Simulation summary

pristine Ru(0001), band of the umbrella of CH3 bonded to Si (one mode per cell) at the reacting site before the step Cl* + SiMe3* → SiMe3Cl (earlier: SiMe3Cl dissociates at its bond to Cl), cell area 1.0 nm²; rev-vdW-DF2 (remark: not checked against measurements); infrared intensity per cell for polarization perpendicular to the surface 1.1 km/mol
junction formed by inserting 4 atomic layers of hexagonal close-packed titanium (0001) between two (110) faces of body-centered cubic molybdenum, listed bottom to top, 15:14:15 surface-cell match, strain ≤ 0.9%, close-packed rows parallel; r²SCAN (remark: this method missed its lab check; an idealized interface); adhesion energy between the titanium layer and the upper molybdenum 4.77 J/m^2
amorphous HfO2 with 6.7 OH per nm², reaction O-H* + HfCp2Me2 → O-Hf(C5H5)Me2* + CpH (HfCp2Me2 = bis(cyclopentadienyl)dimethylhafnium) at a full inhibitor layer of butanethiol (bound by BuSH + OH* → C4H9S* + H2O; 3.3 per nm²), less one molecule per cell,, 1.19 nm² cell; r²SCAN+rVV10 (remark: one patch of a glass that a learned potential made); Bader partial charge on the reacting O atom in the transition-state structure -1.29 e; Bader partial charge on the reacting H atom in the transition-state structure 0.43 e; Bader partial charge on the reacting Hf atom in the transition-state structure 2.32 e; Bader partial charge on the reacting C atom in the transition-state structure -0.19 e
β-Si3N4(0001) substrate with reactive-site densities of 6.0 NH2/nm² and 6.0 NH/nm², reaction N-H* + Si2Cl6 → N-Si(SiCl3)Cl2* + HCl (first ligand exchange; SiCl3 = trichlorosilyl), 1.50 nm² surface cell; rev-vdW-DF2//r²SCAN+rVV10 (remark: not checked against measurements); adsorption energy prior to reaction, negative for binding -0.69 eV
stack of pseudomorphic GaP on Si(001), the stack's interface 1; HSE (remark: not checked against measurements); conduction band offset (CBM of GaP less that of Si) 0.33 eV
gas-phase reaction HfCp2Cl2 + Si(OH)(NH2)3 → Hf(OSi(NH2)3)Cp2Cl + HCl, second reactant: a molecular model of a silanol on nitride; surface modeled: silicon nitride; r²SCAN-D4//ωB97X-D3(BJ) (remark: not checked against measurements); ΔHr(T = 298 K) 7.5 kJ/mol
cyclo[C(CCH)CCHCHCHCH]* → cyclo[C(C)CCHCHCHCH]* + CH* on the Mo(110) surface; r²SCAN+rVV10//rev-vdW-DF2 (remark: not checked against measurements); surface reaction energy ΔE, each adsorbate in its own cell -0.11 eV
amorphous In-Ga-Zn oxide (In:Ga:Zn = 1:3:2), O atom (bonded to 1 In, 1 Ga and 1 Zn at 1.86 to 2.07 Å), defect-free, quenched sample 3; r²SCAN (remark: such values missed their lab check; a learned potential made the glass); ¹⁷O quadrupolar coupling constant C_Q 5.97 MHz; electric field gradient asymmetry parameter 0.04
an isolated pair of neutral Ne and As atoms, lowest electronic state found, relative to the separate atoms; scalar-relativistic ωB97M-V (remark: not checked against measurements); two-body interaction energy at 2.8 Å separation 0.130 eV; two-body interaction energy at 3 Å separation 0.062 eV; two-body interaction energy at 3.25 Å separation 0.022 eV
surface-bound AlCl2I on aluminum-terminated Al3Ti(110); rev-vdW-DF2 (remark: this method missed its lab check on binding energies); harmonic Gibbs free energy of adsorption at 10 Pa and 200 °C -0.85 eV; harmonic Gibbs free energy of adsorption at 10 Pa and 300 °C -0.59 eV; harmonic Gibbs free energy of adsorption at 10 Pa and 400 °C -0.32 eV
amorphous In-Zn oxide (In:Zn = 2:1), Zn atom (bonded to 4 O; 2.76 Å from the defect) (the lower in coupling of 2 such) at an O vacancy holding two H (charge +2; as one H on metal and a hydroxyl; the missing O was bonded to 2 In and 2 Zn; nearest metals In at 2.0 Å, Zn at 2.1 Å, In at 2.7 Å, Zn at 3.3 Å and Zn at 3.4 Å); HSE06 on r²SCAN geometries (remark: such values missed their lab check; a learned potential made the glass); ⁶⁷Zn quadrupolar coupling constant C_Q -33.8 MHz
the gas-phase dissociative electron attachment e⁻ + SnCl2(NH3) → SnCl2⁻ + NH3; B2GP-PLYP-D3(BJ)//ωB97X-D3(BJ) (remark: not checked against measurements); thermochemical threshold at 0 K -0.67 eV
low-density amorphous InGaZnO4 (4.75 g/cm³), Ga atom (neighbours O at 1.81, 1.85 and 1.87 Å; H at 1.62 Å; nearest metal Zn at 2.71 Å; 1.62 Å from the defect) at an O vacancy holding two H (charge +2; as one H on metal and a hydroxyl; the missing O was bonded to 2 In and 1 Ga; nearest metals Ga at 1.7 Å, In at 2.0 Å, In at 2.3 Å, In at 3.6 Å and Zn at 4.6 Å); LAK ΔSCF on r²SCAN geometries (remark: not checked against measurements; a learned potential made the glass; without the cell's charged background, about 0.2 eV higher per unit of positive charge); ΔBE(Ga 2p) relative to the Ga mean in the defect-free film 0.09 eV
single gas-phase pair of neutral Be and Ar atoms, head-on approach along the lowest potential curve found, at the stated c.m. energy; scalar-relativistic Hartree-Fock (remark: not checked against measurements); minimum interatomic separation R_min in a collision at 1000 eV 0.2721 angstrom; minimum interatomic separation R_min in a collision at 3000 eV 0.1475 angstrom
gas-phase dissociative electron attachment e⁻ + Mo(NtBu)(OH) → Mo(OH)⁻ + NtBu; PBE0-D3(BJ)//ωB97X-D3(BJ) (remark: not checked against measurements); thermochemical threshold at 0 K 4.20 eV
CuAl [C2/m], Co on Cu's site, the 4i Cu site whose nearest neighbor is Al at 2.49 Å, cell with β = 125°; r²SCAN; relaxation volume V_rel calculated with a supercell of 240 lattice sites -2.6 Å^3; separation between the defect atom and its nearest Al neighbour 2.40 angstrom; Δr(Co), displacement of the defect atom from the site centre 0.10 angstrom; Bader charge of the Co defect atom -2.55 e
the gas-phase reaction Zn(vinyl)Cl → ZnCl + vinyl; CCSD(T)//PBE0-D3(BJ) (remark: not checked against measurements); bond dissociation enthalpy at 298 K 354.3 kJ/mol
H-covered Si(001)-2×1 with rebonded SB steps, reaction SiHCl(g) + H* → SiH2Cl* (insertion in a surface bond) at a surface Si atom that is rebonded to a step, 4.73 nm² cell; HSE06-D3(BJ)//r²SCAN+rVV10 with a ωB97M-V cluster correction (remark: not checked against measurements); adsorption energy prior to reaction, negative for binding -0.59 eV
α-alumina [R-3c], lead substitutional on aluminum (Pb_Al); DD-RSH-CAM; nearest-neighbour distance dNN of Pb (neighbour: O), charge +1 2.01 angstrom; Pb dopant offset from the lattice site at q = +1 0.15 angstrom; nearest-neighbour distance dNN of Pb (neighbour: O), charge 0 2.09 angstrom; Pb dopant offset from the lattice site at q = 0 0.32 angstrom; nearest-neighbour distance dNN of Pb (neighbour: O), charge -1 2.17 angstrom; Pb dopant offset from the lattice site at q = -1 0.46 angstrom
B/P co-doped amorphous silica (3 B and 2 P per 14 Si, Si28B6P4O75 supercell), one H2O molecule, at rest in the deepest energy well of a single cell, centered 2.81 Å from the closest atom of the undisturbed matrix, with a closest contact of 1.88 Å between H and O; r²SCAN+rVV10 (remark: the glass is a bond-switching model); rigid-host harmonic frequency ω of guest mode 7 (in descending order of frequency) 180 cm-1; rigid-host harmonic frequency ω of guest mode 8 (in descending order of frequency) 130 cm-1; rigid-host harmonic frequency ω of guest mode 9 (in descending order of frequency) 110 cm-1
the gas-phase reaction Ti(NEtMe)4 + H2 → TiH(NEtMe)3 + HNEtMe; PBE0-D3(BJ) (remark: not checked against measurements); 298 K reaction enthalpy 83.6 kJ/mol; ΔS_rxn at 298 K and 1 bar 53 J/(mol K)
ion-pair production in the gas phase (e + Si2F6 → SiF3SiF2⁺ + F⁻ + e), parent molecule: hexafluorodisilane; B2GP-PLYP-D3(BJ)//ωB97X-D3(BJ) (remark: not checked against measurements); thermochemical threshold at 0 K 11.64 eV
first-order saddle point along the gas-phase oxidative-addition pathway from Co(CO)3 + N2H4 to Co(NH2)2(CO)3, doublet-state reaction; ωB97X-D3(BJ); imaginary frequency ν‡ (absolute value) 2144 cm-1; Σq_Hirshfeld (atoms of reactant 1) -0.14 e; net spin population on the first reactant fragment 0.52
amorphous SiO2 surface bearing 4.1 OH groups per nm², TiCl4 adsorbed on a full inhibitor layer of bis(dimethylamino)dimethylsilane (bound by SiMe2(NMe2)2 + H* → SiC4H12N* + C2H7N; 2.1 per nm²), less one molecule per cell,, 1.45 nm² supercell; HSE06-D3(BJ)//r²SCAN+rVV10 (remark: not checked against measurements; one patch of a glass that a learned potential made; the reference layer relaxed to a lower form; the slab has a lower form); adsorption energy for molecular (undissociated) adsorption, negative if favourable -0.58 eV
the reaction CH2CCHC* → CH2C* + CHC* on Si-terminated PtSi(011) (axes b < a < c); rev-vdW-DF2 (remark: this method missed its lab check); activation energy from the adsorbed reactant 1.81 eV
the first transition state in the aqueous cleavage of the Si-N bond of Si(OSiH3)2(OH)-NHSiH3 (a cluster model of silicon oxynitride) by OH⁻, 3 further explicit waters, etchant at 1 mol/L, associative path; at this point: Si-O forms and H transfer; B3LYP-D4/C-PCM; internuclear distance of the scissile Si–N bond to the leaving group 1.707 angstrom; imaginary frequency (absolute value) 134 cm-1; incipient Si–O bond length 2.524 angstrom; entering group–reaction centre–leaving group angle 78 °
reaction Rh(Me-amd)(CO)* → Rh(Me-amd)* + CO* on Si-terminated MnP-type RhSi(011) (axes b < a < c), Me-amd: N,N'-dimethylacetamidinate; optB88-vdW//rev-vdW-DF2 (remark: this method puts whole depositions too far uphill); surface reaction energy ΔE, each adsorbate in its own cell 0.54 eV
beta-gallium oxide [C2/m], vacancy–aluminum defect pair (V_Ga–Al_Ga), charge -1, spin 1, on the Ga site with 4 O at a mean 1.84 Å and the Ga site with 4 O at a mean 1.84 Å, about C2h symmetry, nucleus: O with 4 Ga at 1.88 to 2.10 Å, 2.73 Å from the atom with the most spin, mean of 4 alike; DD-PBE0 on HSE06 geometries; ¹⁷O Fermi contact term -2.37 MHz; b(¹⁷O) in A∥ = a + 2b -2.36 MHz; ¹⁷O quadrupole coupling constant -2.28 MHz; spin-up minus spin-down electron count in the atom's Voronoi cell 0.024 electrons
gaseous SnH2Et2, name: diethyldihydridotin; CCSD(T)//ωB97X-D3(BJ) (remark: not checked against measurements; the ion is at best metastable); adiabatic electron affinity EA_ad -0.65 eV; vertical detachment energy (VDE) of the anion 0.83 eV
gaseous OAc, name: the neutral radical of the acetato ligand; ωB97M-V//ωB97X-D3(BJ); O 2p character of the excess-electron orbital in the relaxed anion 87 %; C 2p character of the excess-electron orbital in the relaxed anion 8 %; RMS orbital radius of the additional electron in the relaxed negative ion 1.3 angstrom
clean (100) surface of NiO, etch step CF4(g) → CF3 (on 1 Ni and 1 O) + F (on 1 Ni) (CF4 breaking its C-F bond), 1.38 nm² surface cell; RPBE//r²SCAN+rVV10 (remark: not checked against measurements; no Hubbard U); pre-reaction adsorption energy, negative for a bound state 0.27 eV; reaction energy referenced to the separated reactants 0.54 eV
Ca/Ta co-doped tetragonal ZrO2 (P42/nmc) with 3.12% Ca and 6.25% Ta on the cation sites, zero stress, one Zr29Ta2CaO64 special quasirandom structure (SQS); LDA (remark: the same calculation in r2SCAN+rVV10 missed its lab check); energy relative to the polar orthorhombic Pca2_1 phase 2.5 meV per formula unit